DFT results

formula  case  theory  remark  equilibrium defect charge at E_F − E_V = 0, referenced to the 4H-SiC valence band [e]  thermodynamically stable charge state with the Fermi level at the 4H-SiC CBM [e]
Si vacancy with added 2 H near the interface of SiO2 on the polar faces of 4H-SiC  interface 1 (SiO2 on the silicon face, (0001), of 4H-SiC), 0.7 Å into the 4H-SiC  TASK  one site in one model; shallow levels aren't counted; a broken-symmetry spin state  0.00  -2